Fr2KYBr6 in Fm-3m
functional: r2SCAN+rVV10 shifted to the HSE06 gap
direct-transition absorption onset at α = 10 × 10⁴ cm⁻¹: 5.70 eV
direct contribution to the absorption coefficient at 589 nm: 0.00 per μm
maximum theoretical PV efficiency for a 0.5-micrometer-thick absorber (direct absorption only): 0.0 %

IrAgZn4 in C2/m
functional: r²SCAN
unscreened free-electron (Drude) plasma energy: 6.35 eV
smallest principal value of unscreened ħω_p: 5.84 eV
lowest-energy plasmon: 13.43 eV
plasmonic figure of merit −ε′/ε″ at 633 nm: 0.56
opaque-surface solar absorptance α_sol: 35 %
fraction of daylight transmitted by a 10-nm-thick film: 33 %

LiAgPu2Se4 in P2/m
functional: r²SCAN
width of the fully spin-polarized energy window below the VBM: 0.83 eV
spin splitting between the conduction band edges: 1.41 eV

Ca2Au3In in Imm2
functional: r²SCAN
theoretical band gap: 0.00 eV

Pd5Sb in Cmmm
functional: r²SCAN
Fermi-level DOS projected onto Pd 4d orbitals (per eV per Pd atom): 0.46
Fermi-level DOS projected onto Sb 5s orbitals (per eV per Sb atom): 0.12
Fermi-level DOS projected onto Sb 5p orbitals (per eV per Sb atom): 0.36

CaBi2NpO8 in Cmmm
functional: r²SCAN
spontaneous magnetization: 0.072 T
spin polarisation P(EF): 27 %

PHSF2 in P21/c
functional: HSE
theoretical direct band gap: 5.62 eV
theoretical Eg (with SOC): 5.61 eV

Fe3Ir2 in C2/m
functional: r²SCAN
N(EF): 0.61 per eV per atom

Li5NAt2 in Immm
functional: r²SCAN
VB1–VB2 splitting: 0.06 eV

Sr5Ge5Si2 in C2/m
functional: r²SCAN
real dielectric function ε1(633 nm): 5.3
ε2 at 633 nm: 14

C4H8N2O5 in Pnma
functional: r2SCAN+rVV10
hull distance: 88 meV/atom
atomisation energy per atom: 4.61 eV per atom
mass density: 1.71 g cm⁻³

Na3GdI2Br4 in C2
functional: r2SCAN+rVV10 shifted to the HSE06 gap
RI at 589 nm (20° from the c axis): 1.78
refractive index nb at 589 nm: 1.80
589 nm refractive index along an indicatrix axis inclined at 42° to a: 1.80

ordered Hf0.5Zr0.5Ni5 in Pmmm
functional: r²SCAN
mean Bader charge on hafnium atoms: 1.81 e
mean Bader charge on zirconium atoms: 1.77 e
mean Bader charge on nickel atoms: -0.36 e

C15H14F2N2Si in P-1
functional: r2SCAN+rVV10
VB1–VB2 splitting: 0.00 eV

La5C2Br9 in Pnma
functional: r2SCAN+rVV10
electron effective mass along [100]: 4.0 mₑ
conduction-band effective mass along c: 7.5 mₑ
electron effective mass me* along the b direction: 17 mₑ

La2Y2Pb2C in I4/mmm
functional: HSE
theoretical Eg (with SOC): 0.00 eV